First-principles data

Calculations on a Zn atom (neighbours O at 1.89, 2.01 and 2.46 Å; nearest metal Zn at 2.87 Å; 1.51 Å from the defect) with the most spin in its sphere at an O vacancy holding one H (charge 0; as H on metal; the missing O was bonded to 4 Zn; nearest metals Zn at 1.5 Å, Zn at 2.3 Å, Zn at 2.9 Å, Zn at 3.1 Å and Zn at 3.2 Å) in amorphous mixed oxide of indium, gallium and zinc in the atomic proportions 1:1:4 with r2SCAN meta-GGA (remark: a learned potential made the glass; it may ionize in a larger cell; this form is never the stable one in HSE06) yield a local s spin magnetization inside the PAW sphere of 0.121 electrons, a p component of the local spin magnetization in the PAW sphere of 0.060 electrons and a d-orbital spin population in the atom's PAW sphere of -0.003 electrons.
With r2SCAN meta-GGA, we obtain for a Zn atom (neighbours O at 1.93, 1.93, 2.00 and 2.00 Å; nearest metal Zn at 2.82 Å; 2.71 Å from the defect) at an O vacancy holding two H (charge +1; as two H on metals; the missing O was bonded to 4 Zn; nearest metals Zn at 1.7 Å, Zn at 2.0 Å, Zn at 2.5 Å, Zn at 3.2 Å and Zn at 3.5 Å) in amorphous In-Zn oxide (In:Zn = 1:3) (remark: a learned potential made the glass; the structure isn't a minimum in HSE06; this form is never the stable one in HSE06) a local s spin magnetization inside the PAW sphere of -0.002 electrons, a p component of the local spin magnetization in the PAW sphere of -0.002 electrons and a d-orbital spin population in the atom's PAW sphere of 0.004 electrons.
With r2SCAN meta-GGA, we obtain for a Zn atom (neighbours O at 1.84, 1.87 and 2.07 Å; nearest metal Zn at 2.81 Å; 2.16 Å from the defect) at an O vacancy (charge +1; the missing O was bonded to 1 Ga and 3 Zn; nearest metals Ga at 2.0 Å, Zn at 2.2 Å, Zn at 2.3 Å, Zn at 2.7 Å and Zn at 3.3 Å) in amorphous oxide of Ga and Zn in the atomic ratio 1:2 (remark: a learned potential made the glass; this form is never the stable one in HSE06) a local s spin magnetization inside the PAW sphere of 0.001 electrons, a p component of the local spin magnetization in the PAW sphere of 0.005 electrons and a d-orbital spin population in the atom's PAW sphere of 0.010 electrons.
With r2SCAN meta-GGA, we obtain for an In atom (neighbours O at 2.06, 2.08, 2.10, 2.21 and 2.40 Å; nearest metal Ga at 3.00 Å; 4.39 Å from the defect) at an O vacancy holding one H (charge 0; as H on metal; the missing O was bonded to 2 In and 1 Ga; nearest metals In at 1.9 Å, Ga at 2.0 Å, In at 2.2 Å, Zn at 3.9 Å and Zn at 3.9 Å) in low-density amorphous InGaZnO₄ (5.53 g/cm³) (remark: a learned potential made the glass; this form is never the stable one in HSE06) a local s spin magnetization inside the PAW sphere of 0.003 electrons, a p component of the local spin magnetization in the PAW sphere of -0.001 electrons and a d-orbital spin population in the atom's PAW sphere of 0.001 electrons.
Calculations on a Zn atom (neighbours O at 1.99, 2.04, 2.09, 2.11 and 2.15 Å; nearest metal Zn at 3.01 Å; 3.95 Å from the defect) at interstitial H (charge 0; as H on metal; nearest metals Zn at 1.8 Å, Zn at 1.8 Å, Zn at 2.6 Å, Zn at 2.7 Å and Zn at 3.1 Å) in amorphous Ga-Zn oxide (Ga:Zn = 1:5) with HSE06 on r2SCAN geometries (remark: a learned potential made the glass; the structure isn't a minimum in HSE06; this form is never the stable one in HSE06) yield a local s spin magnetization inside the PAW sphere of -0.002 electrons, a p component of the local spin magnetization in the PAW sphere of -0.001 electrons and a d-orbital spin population in the atom's PAW sphere of 0.006 electrons.
Calculations on an H atom (neighbours Zn at 1.68 Å (which has 3 O), Ga at 1.70 Å (4 O); nearest O at 2.44 and 2.52 Å; H at 1.94 Å) at an O vacancy holding two H (charge +1; as two H on metals; the missing O was bonded to 1 In, 1 Ga and 1 Zn; nearest metals Zn at 1.7 Å, Ga at 2.0 Å, In at 2.3 Å, Ga at 2.8 Å and Zn at 3.6 Å) in amorphous mixed oxide of indium, gallium and zinc in the atomic proportions 2:1:1 with HSE06 on r2SCAN geometries (remark: a learned potential made the glass; the structure isn't a minimum in HSE06; this form is never the stable one in HSE06) yield a local s spin magnetization inside the PAW sphere of 0.104 electrons.
With LAK on r2SCAN geometries, we obtain for an O atom (neighbours Zn at 1.89 Å (which has 4 O), In at 2.05 Å (5 O), In at 2.13 Å (5 O); 2.7 Å from the defect) at an O vacancy (charge +1; the missing O was bonded to 3 In and 1 Zn; nearest metals Zn at 1.8 Å, In at 2.2 Å, In at 2.3 Å, In at 2.5 Å and In at 3.6 Å) in amorphous mixed oxide of indium, gallium and zinc in the atomic proportions 5:1:3 (remark: a learned potential made the glass; it may ionize in a larger cell; this form is never the stable one in HSE06) a local s spin magnetization inside the PAW sphere of 0.004 electrons and a p component of the local spin magnetization in the PAW sphere of 0.028 electrons.
Calculations on a Ga atom (neighbours O at 1.83, 1.84 and 1.93 Å; H at 1.63 Å; nearest metal In at 2.93 Å; 1.63 Å from the defect) at an O vacancy holding one H (charge 0; as H on metal; the missing O was bonded to 1 In and 2 Ga; nearest metals In at 1.9 Å, Ga at 2.0 Å, Ga at 2.3 Å, Ga at 3.2 Å and Ga at 3.6 Å) in amorphous oxide of In and Ga in the atomic ratio 1:5 with HSE06 on r2SCAN geometries (remark: a learned potential made the glass; this form is never the stable one in HSE06) yield a local s spin magnetization inside the PAW sphere of 0.026 electrons, a p component of the local spin magnetization in the PAW sphere of 0.041 electrons and a d-orbital spin population in the atom's PAW sphere of 0.007 electrons.
With r2SCAN meta-GGA, we obtain for an O atom (neighbours Ga at 1.82 Å (which has 4 O), In at 2.11 Å (5 O), In at 2.14 Å (4 O); 3.98 Å from the defect) at an O vacancy holding one H (charge 0; as H on metal; the missing O was bonded to 1 In, 1 Ga and 1 Zn; nearest metals Ga at 1.8 Å, In at 2.1 Å, Zn at 2.5 Å, Ga at 2.9 Å and Zn at 3.1 Å) in amorphous mixed oxide of indium, gallium and zinc in the atomic proportions 1:2:1 (remark: a learned potential made the glass; it may ionize in a larger cell; this form is never the stable one in HSE06) a local s spin magnetization inside the PAW sphere of 0.011 electrons and a p component of the local spin magnetization in the PAW sphere of 0.041 electrons.
Calculations on a Ga atom (neighbours O at 1.85, 1.86, 1.87 and 1.88 Å; nearest metal Zn at 3.00 Å; 4.25 Å from the defect) at an O vacancy (charge +1; the missing O was bonded to 2 Ga and 2 Zn; nearest metals Ga at 1.7 Å, Zn at 2.0 Å, Ga at 2.5 Å, Zn at 2.7 Å and Zn at 2.9 Å) in amorphous Ga-Zn oxide (Ga:Zn = 1:1) with LAK on r2SCAN geometries (remark: a learned potential made the glass; this form is never the stable one in HSE06) yield a local s spin magnetization inside the PAW sphere of 0.006 electrons, a p component of the local spin magnetization in the PAW sphere of 0.006 electrons and a d-orbital spin population in the atom's PAW sphere of 0.001 electrons.
Calculations on an O atom (neighbours Ga at 1.88 Å (which has 4 O), In at 2.12 Å (6 O), In at 2.25 Å (6 O); 1.91 Å from the defect) at an O vacancy (charge +1; the missing O was bonded to 1 In and 2 Ga; nearest metals Ga at 1.7 Å, Ga at 2.0 Å, In at 2.3 Å, In at 3.5 Å and In at 3.5 Å) in amorphous oxide of In and Ga in the atomic ratio 1:1 with r2SCAN meta-GGA (remark: a learned potential made the glass; this form is never the stable one in HSE06) yield a local s spin magnetization inside the PAW sphere of 0.007 electrons and a p component of the local spin magnetization in the PAW sphere of 0.076 electrons.
With r2SCAN meta-GGA, we obtain for a Zn atom (neighbours O at 1.90, 1.90 and 1.95 Å; nearest metal Zn at 2.99 Å; 2.35 Å from the defect) at an O vacancy (charge +1; the missing O was bonded to 2 Ga and 1 Zn; nearest metals Ga at 1.8 Å, Zn at 2.4 Å, Ga at 3.0 Å, Ga at 3.1 Å and Ga at 3.2 Å) in amorphous oxide of Ga and Zn in the atomic ratio 2:1 (remark: a learned potential made the glass; this form is never the stable one in HSE06) a local s spin magnetization inside the PAW sphere of 0.001 electrons, a p component of the local spin magnetization in the PAW sphere of 0.002 electrons and a d-orbital spin population in the atom's PAW sphere of 0.005 electrons.
Calculations on a Zn atom (neighbours O at 1.89, 1.90 and 1.92 Å; H at 1.64 and 1.96 Å; nearest metal Zn at 2.90 Å; 1.64 Å from the defect) at an O vacancy holding two H (charge +1; as two H on metals; the missing O was bonded to 2 Ga and 2 Zn; nearest metals Ga at 2.0 Å, Zn at 2.0 Å, Zn at 2.3 Å, Ga at 2.4 Å and Ga at 3.3 Å) in amorphous oxide of Ga and Zn in the atomic ratio 5:1 with LAK on r2SCAN geometries (remark: a learned potential made the glass; this form is never the stable one in HSE06) yield a local s spin magnetization inside the PAW sphere of -0.018 electrons, a p component of the local spin magnetization in the PAW sphere of 0.000 electrons and a d-orbital spin population in the atom's PAW sphere of 0.126 electrons.
Calculations on an O atom (neighbours Ga at 1.93 Å (which has 6 O), Ga at 1.95 Å (5 O), Ga at 1.96 Å (5 O), Ga at 2.04 Å (4 O); 4.39 Å from the defect) at an O vacancy holding one H (charge 0; as H on metal; the missing O was bonded to 3 Ga; nearest metals Ga at 1.8 Å, Ga at 2.0 Å, Ga at 2.6 Å, Ga at 2.7 Å and Ga at 3.0 Å) in amorphous Ga2O3 with LAK on r2SCAN geometries (remark: a learned potential made the glass; it may ionize in a larger cell; this form is never the stable one in HSE06) yield a local s spin magnetization inside the PAW sphere of 0.008 electrons and a p component of the local spin magnetization in the PAW sphere of 0.036 electrons.
With HSE06 on r2SCAN geometries, we obtain for an In atom (neighbours O at 2.01, 2.11, 2.13 and 2.22 Å; nearest metal In at 3.15 Å; 2.02 Å from the defect) at an O vacancy (charge +1; the missing O was bonded to 2 In and 1 Zn; nearest metals Zn at 2.0 Å, In at 2.0 Å, In at 2.0 Å, In at 3.6 Å and Zn at 3.6 Å) in amorphous In-Zn oxide (In:Zn = 2:1) (remark: a learned potential made the glass; the structure isn't a minimum in HSE06; it may ionize in a larger cell; this form is never the stable one in HSE06) a local s spin magnetization inside the PAW sphere of 0.006 electrons, a p component of the local spin magnetization in the PAW sphere of 0.009 electrons and a d-orbital spin population in the atom's PAW sphere of 0.006 electrons.
Calculations on an In atom (neighbours O at 2.05, 2.10, 2.13, 2.18 and 2.18 Å; nearest metal Zn at 3.05 Å; 4.47 Å from the defect) at an O vacancy (charge +1; the missing O was bonded to 1 In and 2 Ga; nearest metals In at 1.4 Å, Ga at 1.8 Å, Ga at 3.2 Å, Ga at 3.3 Å and Ga at 3.4 Å) in amorphous mixed oxide of indium, gallium and zinc in the atomic proportions 1:4:1 with LAK on r2SCAN geometries (remark: a learned potential made the glass; this form is never the stable one in HSE06) yield a local s spin magnetization inside the PAW sphere of 0.001 electrons, a p component of the local spin magnetization in the PAW sphere of 0.002 electrons and a d-orbital spin population in the atom's PAW sphere of 0.001 electrons.
Calculations on a Ga atom (neighbours O at 1.80, 1.82 and 1.83 Å; H at 1.74 Å; nearest metal Ga at 3.05 Å; 1.74 Å from the defect) at an O vacancy holding one H (charge 0; as H on metal; the missing O was bonded to 3 Ga; nearest metals Ga at 1.9 Å, Ga at 1.9 Å, Ga at 2.0 Å, Ga at 3.3 Å and Ga at 3.3 Å) in amorphous In-Ga-Zn oxide (In:Ga:Zn = 1:3:2) with r2SCAN meta-GGA (remark: a learned potential made the glass; it may ionize in a larger cell; this form is never the stable one in HSE06) yield a local s spin magnetization inside the PAW sphere of 0.010 electrons, a p component of the local spin magnetization in the PAW sphere of 0.014 electrons and a d-orbital spin population in the atom's PAW sphere of 0.004 electrons.
Calculations on an O atom (neighbours Ga at 1.86 Å (which has 5 O), Ga at 1.90 Å (5 O), In at 2.12 Å (4 O); 3.18 Å from the defect) at an O vacancy (charge +1; the missing O was bonded to 1 In and 3 Ga; nearest metals In at 2.0 Å, Ga at 2.1 Å, Ga at 2.2 Å, Ga at 2.4 Å and Ga at 3.1 Å) in amorphous In-Ga oxide (In:Ga = 1:2) with HSE06 on r2SCAN geometries (remark: a learned potential made the glass; this form is never the stable one in HSE06) yield a local s spin magnetization inside the PAW sphere of 0.010 electrons and a p component of the local spin magnetization in the PAW sphere of 0.063 electrons.
With HSE06 on r2SCAN geometries, we obtain for an O atom (neighbours Ga at 1.80 Å (which has 4 O), Zn at 1.89 Å (3 O), Zn at 2.05 Å (4 O); 2.66 Å from the defect) at an O vacancy holding two H (charge +1; as two H on metals; the missing O was bonded to 2 In, 1 Ga and 1 Zn; nearest metals In at 2.1 Å, In at 2.1 Å, Ga at 2.3 Å, Zn at 2.8 Å and Ga at 3.3 Å) in amorphous mixed oxide of indium, gallium and zinc in the atomic proportions 3:1:2 (remark: a learned potential made the glass; this form is never the stable one in HSE06) a local s spin magnetization inside the PAW sphere of 0.003 electrons and a p component of the local spin magnetization in the PAW sphere of 0.089 electrons.
With LAK on r2SCAN geometries, we obtain for a Ga atom (neighbours O at 1.79, 1.81 and 1.82 Å; nearest metal Zn at 2.89 Å; 1.99 Å from the defect) at an O vacancy (charge +1; the missing O was bonded to 2 In and 1 Ga; nearest metals In at 1.7 Å, Ga at 2.0 Å, In at 2.3 Å, In at 3.0 Å and In at 3.4 Å) in amorphous mixed oxide of indium, gallium and zinc in the atomic proportions 3:1:1 (remark: a learned potential made the glass; it may ionize in a larger cell; this form is never the stable one in HSE06) a local s spin magnetization inside the PAW sphere of 0.025 electrons, a p component of the local spin magnetization in the PAW sphere of 0.047 electrons and a d-orbital spin population in the atom's PAW sphere of 0.014 electrons.
With LAK on r2SCAN geometries, we obtain for an H atom (neighbours In at 1.88 Å (which has 5 O), In at 1.93 Å (5 O); nearest O at 2.80 and 2.83 Å) at an O vacancy holding one H (charge 0; as H on metal; the missing O was bonded to 2 In and 1 Ga; nearest metals In at 1.9 Å, In at 2.0 Å, Ga at 2.7 Å, In at 3.4 Å and In at 3.6 Å) in amorphous oxide of In and Ga in the atomic ratio 2:1 (remark: a learned potential made the glass; it may ionize in a larger cell; this form is never the stable one in HSE06) a local s spin magnetization inside the PAW sphere of 0.006 electrons.
Calculations on a Zn atom (neighbours O at 1.89, 1.96 and 1.97 Å; nearest metal Zn at 2.58 Å; 1.96 Å from the defect) at an O vacancy holding one H (charge 0; as H on metal; the missing O was bonded to 4 Zn; nearest metals Zn at 2.0 Å, Zn at 2.0 Å, Zn at 2.0 Å, Zn at 2.2 Å and Zn at 3.2 Å) in amorphous In-Ga-Zn oxide (In:Ga:Zn = 1:3:6) with r2SCAN meta-GGA (remark: a learned potential made the glass; it may ionize in a larger cell; this form is never the stable one in HSE06) yield a local s spin magnetization inside the PAW sphere of 0.059 electrons, a p component of the local spin magnetization in the PAW sphere of 0.054 electrons and a d-orbital spin population in the atom's PAW sphere of 0.011 electrons.
Calculations on a Zn atom (neighbours O at 1.90, 1.98 and 2.00 Å; nearest metal Zn at 2.80 Å; 1.89 Å from the defect) with the most spin in its sphere at an O vacancy holding one H (charge 0; as H on metal; the missing O was bonded to 1 In and 3 Zn; nearest metals Zn at 1.9 Å, Zn at 2.0 Å, In at 2.2 Å, Zn at 2.2 Å and Zn at 3.1 Å) in amorphous mixed oxide of indium, gallium and zinc in the atomic proportions 5:1:6 with LAK on r2SCAN geometries (remark: a learned potential made the glass; it may ionize in a larger cell; this form is never the stable one in HSE06) yield a local s spin magnetization inside the PAW sphere of 0.060 electrons, a p component of the local spin magnetization in the PAW sphere of 0.049 electrons and a d-orbital spin population in the atom's PAW sphere of 0.005 electrons.
With r2SCAN meta-GGA, we obtain for an In atom (neighbours O at 2.02, 2.05, 2.12 and 2.18 Å; nearest metal Ga at 3.11 Å; 2.12 Å from the defect) at an O vacancy (charge +1; the missing O was bonded to 3 In and 1 Ga; nearest metals In at 2.1 Å, In at 2.1 Å, Ga at 2.4 Å, In at 2.6 Å and In at 3.6 Å) in amorphous oxide of In and Ga in the atomic ratio 3:1 (remark: a learned potential made the glass; it may ionize in a larger cell; this form is never the stable one in HSE06) a local s spin magnetization inside the PAW sphere of 0.027 electrons, a p component of the local spin magnetization in the PAW sphere of 0.025 electrons and a d-orbital spin population in the atom's PAW sphere of 0.010 electrons.
Calculations on an In atom (neighbours O at 2.10, 2.16, 2.16, 2.22, 2.30 and 2.56 Å; nearest metal Zn at 3.06 Å; 4.36 Å from the defect) at interstitial H (charge 0; as H on metal; nearest metals Zn at 1.7 Å, In at 2.4 Å, Zn at 2.8 Å, In at 2.9 Å and Zn at 3.1 Å) in amorphous oxide of In and Zn in the atomic ratio 1:2 with HSE06 on r2SCAN geometries (remark: a learned potential made the glass; the structure isn't a minimum in HSE06; this form is never the stable one in HSE06) yield a local s spin magnetization inside the PAW sphere of -0.003 electrons, a p component of the local spin magnetization in the PAW sphere of 0.000 electrons and a d-orbital spin population in the atom's PAW sphere of 0.001 electrons.
With r2SCAN meta-GGA, we obtain for an O atom (neighbours In at 2.05 Å (which has 5 O), In at 2.15 Å (5 O), In at 2.16 Å (6 O); 3.01 Å from the defect) at an O vacancy (charge +1; the missing O was bonded to 2 In and 1 Ga; nearest metals In at 1.8 Å, In at 2.1 Å, Ga at 2.3 Å, In at 3.0 Å and Ga at 3.4 Å) in amorphous In-Ga-Zn oxide (In:Ga:Zn = 3:2:1) (remark: a learned potential made the glass; it may ionize in a larger cell; this form is never the stable one in HSE06) a local s spin magnetization inside the PAW sphere of 0.006 electrons and a p component of the local spin magnetization in the PAW sphere of 0.029 electrons.
Calculations on an In atom (neighbours O at 2.06, 2.09, 2.13, 2.16 and 2.35 Å; nearest metal In at 3.24 Å; 2.16 Å from the defect) at an O vacancy (charge +1; the missing O was bonded to 3 In; nearest metals In at 1.8 Å, In at 2.0 Å, In at 2.2 Å, In at 3.6 Å and In at 3.6 Å) in amorphous oxide of In and Zn in the atomic ratio 5:1 with HSE06 on r2SCAN geometries (remark: a learned potential made the glass; this form is never the stable one in HSE06) yield a local s spin magnetization inside the PAW sphere of 0.000 electrons, a p component of the local spin magnetization in the PAW sphere of 0.008 electrons and a d-orbital spin population in the atom's PAW sphere of 0.009 electrons.
With HSE06 on r2SCAN geometries, we obtain for an O atom (neighbours Ga at 1.84 Å (which has 5 O), Zn at 2.00 Å (5 O), In at 2.20 Å (5 O), In at 2.20 Å (6 O); 2.96 Å from the defect) at an O vacancy (charge +1; the missing O was bonded to 2 In and 2 Ga; nearest metals In at 2.0 Å, In at 2.4 Å, Ga at 2.4 Å, Ga at 2.7 Å and Zn at 3.1 Å) in amorphous mixed oxide of indium, gallium and zinc in the atomic proportions 2:3:1 (remark: a learned potential made the glass; it may ionize in a larger cell; this form is never the stable one in HSE06) a local s spin magnetization inside the PAW sphere of 0.007 electrons and a p component of the local spin magnetization in the PAW sphere of 0.035 electrons.